Computed values

Within rev-vdW-DF2//r2SCAN+rVV10, SiMe3Cl adsorbed on bare anatase TiO2(001) (coverage 0.78 per nm², intact) (remark: not checked against measurements; the real surface's reconstruction is left out; the surface is metastable, as it has a lower form; at best metastable, as a reacted form is lower in r2SCAN+rVV10) is found to have an adsorption energy, defined as E(adsorbate/surface) − E(surface) − E(free adsorbate) of -0.58 eV. the reaction Al(CH3)3* → Al(CH3)2* + CH3* on Al/Rh-terminated RhAl(110) precovered with 7.9 CH3 per nm² (A = 1.01 nm²) was studied in r2SCAN+rVV10//rev-vdW-DF2 (remark: this method puts whole depositions too far uphill; an adsorbed state may be short-lived), where its ΔEr (each adsorbed species calculated separately) equals 0.53 eV. Within r2SCAN + Kubo-Greenwood on PBEsol geometries, randomly placed S atoms on Al sites in CuAl2 (I4/mcm) (9% of Al sites, equivalent to 6.2 per 100 total lattice sites, no thermal vibrations, isotropic average) (remark: many defects may have changed form on relaxing) is found to have a ρ_res of 59.5 μΩ·cm and a residual resistivity per unit defect concentration of 9.6 μΩ cm per % of sites. Within rev-vdW-DF2, HfH(NH2)CpCl adsorbed on Hf/N-terminated HfN(100) is found to have a d(Hf_ads–N_surf), shortest of 2.24 Å, a shortest bond between an Hf atom of the adsorbate and an Hf atom of the surface of 3.06 Å, a d(Cl_ads–Hf_surf), shortest of 2.59 Å, a d(H_ads–Hf_surf), shortest of 1.99 Å, a d(N_ads–Hf_surf), shortest of 2.23 Å and a maximum Hf-C bond length within the adsorbate of 2.53 Å.